Simulation summary

According to GGA-PBE, CaMgCo$_{2}$Al$_{8}$ (Cmmm, No. 65) ((001) in-plane biaxial strain of +2%, no out-of-plane cell relaxation) has a mean distance to the closest neighbouring atom of 2.552 Å, a shortest Co nearest-neighbour distance of 2.316 Å and a longest Co–neighbour distance in the first coordination sphere of 2.549 Å.

According to GGA-PBEsol, Sb$_{2}$WO$_{6}$ (Aea2, No. 41) ((010) in-plane biaxial strain of +4.5%, no out-of-plane cell relaxation) has a mean distance to the closest neighbouring atom of 1.928 Å, a shortest Sb nearest-neighbour distance of 2.035 Å and a longest Sb–neighbour distance in the first coordination sphere of 2.810 Å.

According to GGA-PBEsol, Föppl-structure LiO (+1% [11-20] uniaxial strain, lateral dimensions fixed) has a mean distance to the closest neighbouring atom of 1.787 Å, a shortest O nearest-neighbour distance of 1.532 Å and a longest O–neighbour distance in the first coordination sphere of 1.532 Å.

At the GGA-PBE level, La$_{2}$TaNbN$_{4}$ (P-6m2, No. 187) (keeping the Sc$_{2}$TaNbN$_{4}$ lattice) shows a mean distance to the closest neighbouring atom of 2.166 Å and an average distance from the La site to its 6 nearest neighbors of 2.338 Å.

At the GGA-PBEsol level, Cd$_{3}$S$_{2}$Se (P3m1, No. 156) ((10-10) in-plane biaxial strain of -3%, no out-of-plane cell relaxation) shows a mean distance to the closest neighbouring atom of 2.488 Å, a shortest S nearest-neighbour distance of 2.469 Å and a longest S–neighbour distance in the first coordination sphere of 2.486 Å.

According to GGA-PBE, NaAuBr3 (C2/m) (+2.25% shear strain between [001] and [010]) has a mean distance to the closest neighbouring atom of 2.586 Å, a shortest Au nearest-neighbour distance of 2.477 Å and a longest Au–neighbour distance in the first coordination sphere of 2.524 Å.

At the GGA-PBE level, NbW$_{2}$Mo (Imm2, No. 44) (sheared by +5.4% between the [001] and [100] axes) shows a mean distance to the closest neighbouring atom of 2.689 Å, a shortest W nearest-neighbour distance of 2.681 Å and a longest W–neighbour distance in the first coordination sphere of 2.868 Å.

According to GGA-PBE, MnFePtPd (Pmmm, No. 47) (keeping the MnFePtNi lattice) has a mean distance to the closest neighbouring atom of 2.629 Å and an average distance from the Pd site to its 12 nearest neighbors of 2.647 Å.

According to GGA-PBEsol, delafossite AgInO$_{2}$ ((0001) in-plane biaxial strain of +1%, no out-of-plane cell relaxation) has a mean distance to the closest neighbouring atom of 2.100 Å, a shortest O nearest-neighbour distance of 2.071 Å and a longest O–neighbour distance in the first coordination sphere of 2.189 Å.

According to GGA-PBEsol, BaCuPbO$_{4}$ (I4mm, No. 107) (keeping the SrCuPbO$_{4}$ lattice) has a mean distance to the closest neighbouring atom of 2.059 Å and an average distance from the Ba site to its 9 nearest neighbors of 2.677 Å.

According to GGA-PBEsol, InGaN$_{2}$ (P4/mmm, No. 123) (keeping the InScN$_{2}$ lattice) has a mean distance to the closest neighbouring atom of 2.277 Å and an average distance from the Ga site to its 6 nearest neighbors of 2.286 Å.

At the GGA-PBE level, V2RuCoSi2 (Pmn21) (+2.4% shear strain between [010] and [001]) shows a mean distance to the closest neighbouring atom of 2.381 Å, a shortest V nearest-neighbour distance of 2.528 Å and a longest V–neighbour distance in the first coordination sphere of 2.906 Å.